DFT (r2SCAN) predicts that RaYb<sub>2</sub>F<sub>8</sub> (space group #12) has a formation enthalpy of -4.17 eV/atom. r²SCAN+rVV10 predicts that Sr<sub>4</sub>SbAs (space group #123) has an average Bader volume of Sr of 24.2 Å³, an average Bader volume of Sb of 66.8 Å³ and an average Bader volume of As of 54.9 Å³. r²SCAN+U+rVV10 gives CoMnO<sub>4</sub> (space group #26) a shortest Co–O bond length of 1.87 Å and a shortest Mn–O bond length of 1.90 Å. DFT (r2SCAN) predicts that Mn<sub>2</sub>RhPt (space group #139) has an average Bader volume of Mn of 10.4 Å³, an average Bader volume of Rh of 16.6 Å³ and an average Bader volume of Pt of 19.3 Å³. DFT (r2SCAN) predicts that Rb<sub>4</sub>CuCd<sub>3</sub>F<sub>12</sub> (space group #139) has a m(Cu) of 0.78 μ_B. r²SCAN+U gives Sr<sub>2</sub>YAlCr<sub>2</sub>O<sub>7</sub> (space group #46) a stiffness coefficient c<sub>11</sub> of 155 GPa, a stiffness coefficient c<sub>12</sub> of 57.6 GPa, a stiffness coefficient c<sub>13</sub> of 56.8 GPa, a stiffness coefficient c<sub>22</sub> of 239 GPa, a stiffness coefficient c<sub>23</sub> of 85.0 GPa and a stiffness coefficient c<sub>33</sub> of 264 GPa. DFT (r2SCAN) gives LiAcOBr2 (space group P4/nmm) an energy above hull (E<sub>hull</sub>) of 33 meV atom⁻¹, an E<sub>coh</sub> of 4.77 eV/atom, a crystallographic density D<sub>x</sub> of 5.78 g/cm3 and a heat of formation with spin-orbit effects included of -2.644 eV/atom. DFT (r2SCAN) gives Hf2S3 (space group C2/m) a shortest Hf–S bond length of 2.50 Å.